| compound | space group | theory | bulk modulus [GPa] |
|---|---|---|---|
| monoclinic NaCr₃O₈ | No. 12 | r²SCAN+U | 45 |
| rhombohedral hexaiododisilane | No. 148 | DFT-r2SCAN | 4 |
| orthorhombic FrNdMgPo₃ | No. 63 | r²SCAN+rVV10 | 19 |
| Cu2CoSn | Fm-3m | DFT-r2SCAN | 128 |
| rhombohedral NbC₆ | No. 166 | DFT-r2SCAN | 256 |
| cubic ZrNbFe₄ | No. 216 | DFT-r2SCAN | 151 |
| cubic Mn₂TiGe | No. 225 | DFT-r2SCAN | 95 |
| orthorhombic SrMgH₄ | No. 36 | DFT-r2SCAN | 41 |